{"compound": "α-PbO2-type TiO2 with 7 Sn for Ti in 8 formula units", "system": "one quasi-random cell, stress-free", "method": "GGA-PBEsol", "remark": "the same calculation in r2SCAN+rVV10 missed its lab check; these methods wrongly put other TiO2 phases below rutile; the α-PbO2-type cell's phonons weren't tested", "E − E_rutile [meV per formula unit]": 19.2}
{"compound": "anatase-type TiO2 with Ti-site co-doping by 1 Pb and 2 Ta per 8 formula units", "system": "lowest-energy configuration found, zero stress", "method": "LDA", "remark": "the same calculation in r2SCAN+rVV10 missed its lab check; these methods wrongly put other TiO2 phases below rutile", "E − E_rutile [meV per formula unit]": -119.8}
{"compound": "α-PbO2-type TiO2 with 4 Ta for Ti and 1 Ti vacancy in 12 formula units", "system": "lowest-energy configuration found, zero stress", "method": "HSE06 on r2SCAN+rVV10 geometries", "remark": "the same calculation in r2SCAN+rVV10 missed its lab check; the rutile cell can't hold a distortion that may lower it; these methods wrongly put other TiO2 phases below rutile; the α-PbO2-type cell's phonons weren't tested", "E − E_rutile [meV per formula unit]": -12.1}
{"compound": "Ge-doped anatase TiO2 (6 Ge replacing Ti per 8 f.u.)", "system": "disorder modeled by one quasirandom supercell at zero stress", "method": "GGA-PBEsol", "remark": "the same calculation in r2SCAN+rVV10 missed its lab check; these methods wrongly put other TiO2 phases below rutile", "E − E_rutile [meV per formula unit]": 110.3}
{"compound": "brookite TiO2 with 2 substitutional Sc_Ti and 1 V_O in 8 formula units", "system": "lowest-energy configuration found, zero stress", "method": "LDA", "remark": "the same calculation in r2SCAN+rVV10 missed its lab check; these methods wrongly put other TiO2 phases below rutile; the brookite cell's phonons weren't tested", "E − E_rutile [meV per formula unit]": 13.9}
{"compound": "anatase TiO2 with 2 Al for Ti and 2 interstitial H in 8 formula units", "system": "lowest arrangement found, stress-free", "method": "HSE06 on r2SCAN+rVV10 geometries", "remark": "the same calculation in r2SCAN+rVV10 missed its lab check; these methods wrongly put other TiO2 phases below rutile", "E − E_rutile [meV per formula unit]": -36.7}
{"compound": "α-PbO2-type TiO2 supercell (8 formula units) containing 1 Zn on the Ti sublattice and 1 oxygen vacancy", "system": "lowest-energy configuration found, zero stress", "method": "GGA-PBEsol", "remark": "the same calculation in r2SCAN+rVV10 missed its lab check; these methods wrongly put other TiO2 phases below rutile; the α-PbO2-type cell's phonons weren't tested", "E − E_rutile [meV per formula unit]": 5.6}
{"compound": "α-PbO2-type TiO2 supercell (16 formula units) containing 2 Al on the Ti sublattice and 1 oxygen vacancy", "system": "disorder modeled by one quasirandom supercell at zero stress", "method": "r2SCAN+rVV10", "remark": "this method missed its lab check; these methods wrongly put other TiO2 phases below rutile; the α-PbO2-type cell's phonons weren't tested", "E − E_rutile [meV per formula unit]": 19.9}
{"compound": "brookite TiO2 with 1 Al for Ti and 1 Ta for Ti in 16 formula units", "system": "lowest arrangement found, stress-free", "method": "LDA", "remark": "the same calculation in r2SCAN+rVV10 missed its lab check; these methods wrongly put other TiO2 phases below rutile; the brookite cell's phonons weren't tested", "E − E_rutile [meV per formula unit]": -21.5}
{"compound": "α-PbO2-type TiO2 with 1 La for Ti and 1 Ta for Ti in 16 formula units", "system": "lowest arrangement found, stress-free", "method": "GGA-PBEsol", "remark": "the same calculation in r2SCAN+rVV10 missed its lab check; the rutile cell is partly reconstructed; the rutile cell can't hold a distortion that may lower it; the α-PbO2-type cell is partly reconstructed; these methods wrongly put other TiO2 phases below rutile; the α-PbO2-type cell's phonons weren't tested", "E − E_rutile [meV per formula unit]": -62.8}
{"compound": "brookite cell of 8 TiO2 units with silicon on 2 of its titanium sites", "system": "disorder modeled by one quasirandom supercell at zero stress", "method": "r2SCAN+rVV10", "remark": "this method missed its lab check; these methods wrongly put other TiO2 phases below rutile; the brookite cell's phonons weren't tested", "E − E_rutile [meV per formula unit]": -19.7}
{"compound": "α-PbO2-type TiO2 with 2 In for Ti and 1 Mo for Ti in 8 formula units", "system": "lowest arrangement found, stress-free", "method": "r2SCAN+rVV10", "remark": "this method missed its lab check; these methods wrongly put other TiO2 phases below rutile; the α-PbO2-type cell's phonons weren't tested", "E − E_rutile [meV per formula unit]": -70.2}
{"compound": "anatase TiO2 with 1 Lu for Ti and 1 Ta for Ti in 8 formula units", "system": "lowest arrangement found, stress-free", "method": "HSE06 on r2SCAN+rVV10 geometries", "remark": "the same calculation in r2SCAN+rVV10 missed its lab check; these methods wrongly put other TiO2 phases below rutile", "E − E_rutile [meV per formula unit]": -84.1}
{"compound": "anatase TiO2 with 1 Ga for Ti and 1 Sb for Ti in 8 formula units", "system": "lowest arrangement found, stress-free", "method": "LDA", "remark": "the same calculation in r2SCAN+rVV10 missed its lab check; these methods wrongly put other TiO2 phases below rutile", "E − E_rutile [meV per formula unit]": 37.4}
{"compound": "(Y, Cl)-codoped TiO2 in the α-PbO2 structure (2 Y_Ti + 2 Cl_O in 8 f.u.)", "system": "lowest-energy configuration found, zero stress", "method": "HSE06 on r2SCAN+rVV10 geometries", "remark": "the same calculation in r2SCAN+rVV10 missed its lab check; the α-PbO2-type cell is probably only metastable; the α-PbO2-type cell is partly reconstructed; these methods wrongly put other TiO2 phases below rutile; the α-PbO2-type cell's phonons weren't tested", "E − E_rutile [meV per formula unit]": -86.8}
{"compound": "α-PbO2-type TiO2 supercell (12 formula units) containing 2 Er on the Ti sublattice and 1 oxygen vacancy", "system": "lowest-energy configuration found, zero stress", "method": "HSE06 on r2SCAN+rVV10 geometries", "remark": "the same calculation in r2SCAN+rVV10 missed its lab check; the rutile cell can't hold a distortion that may lower it; the α-PbO2-type cell is partly reconstructed; these methods wrongly put other TiO2 phases below rutile; the α-PbO2-type cell's phonons weren't tested", "E − E_rutile [meV per formula unit]": -50.6}
{"compound": "α-PbO2-type TiO2 with 4 In for Ti and 4 Ta for Ti in 8 formula units", "system": "lowest arrangement found, stress-free", "method": "GGA-PBEsol", "remark": "the same calculation in r2SCAN+rVV10 missed its lab check; these methods wrongly put other TiO2 phases below rutile; the α-PbO2-type cell's phonons weren't tested", "E − E_rutile [meV per formula unit]": -130.5}
{"compound": "brookite TiO2 with 2 substitutional B_Ti and 1 V_O in 8 formula units", "system": "lowest-energy configuration found, zero stress", "method": "r2SCAN+rVV10", "remark": "this method missed its lab check; the rutile cell is probably only metastable; the brookite cell is partly reconstructed; these methods wrongly put other TiO2 phases below rutile; the brookite cell's phonons weren't tested", "E − E_rutile [meV per formula unit]": -60.2}
{"compound": "anatase-phase TiO2 with 2 Al substituted for Ti and 1 O atom removed in a cell of 8 formula units", "system": "disorder modeled by one quasirandom supercell at zero stress", "method": "LDA", "remark": "the same calculation in r2SCAN+rVV10 missed its lab check; the anatase cell is partly reconstructed; these methods wrongly put other TiO2 phases below rutile", "E − E_rutile [meV per formula unit]": -66.5}
{"compound": "brookite TiO2 with 1 substitutional Pb_Ti and 1 V_O in 16 formula units", "system": "lowest-energy configuration found, zero stress", "method": "LDA", "remark": "the same calculation in r2SCAN+rVV10 missed its lab check; the rutile cell is partly reconstructed; the rutile cell can't hold a distortion that may lower it; the brookite cell is partly reconstructed; these methods wrongly put other TiO2 phases below rutile; the brookite cell's phonons weren't tested", "E − E_rutile [meV per formula unit]": -57.0}
{"compound": "TiO2:Ga,Ta (α-PbO2 type, 2 Ga_Ti + 2 Ta_Ti per 8 f.u.)", "system": "lowest-energy configuration found, zero stress", "method": "HSE06 on r2SCAN+rVV10 geometries", "remark": "the same calculation in r2SCAN+rVV10 missed its lab check; these methods wrongly put other TiO2 phases below rutile; the α-PbO2-type cell's phonons weren't tested", "E − E_rutile [meV per formula unit]": -32.2}
{"compound": "brookite cell of 8 TiO2 units with tin on 6 of its titanium sites", "system": "disorder modeled by one quasirandom supercell at zero stress", "method": "r2SCAN+rVV10", "remark": "this method missed its lab check; these methods wrongly put other TiO2 phases below rutile; the brookite cell's phonons weren't tested", "E − E_rutile [meV per formula unit]": 133.7}
{"compound": "anatase TiO2 with 4 Sc for Ti and 4 Sb for Ti in 8 formula units", "system": "lowest arrangement found, stress-free", "method": "r2SCAN+rVV10", "remark": "this method missed its lab check; these methods wrongly put other TiO2 phases below rutile", "E − E_rutile [meV per formula unit]": 183.9}
{"compound": "baddeleyite-type TiO2", "system": "at zero stress", "method": "HSE06 on r2SCAN+rVV10 geometries", "remark": "not checked against measurements; the baddeleyite-type cell is probably only metastable; these methods wrongly put other TiO2 phases below rutile; the baddeleyite-type cell's phonons weren't tested", "E − E_rutile [meV per formula unit]": 126.3}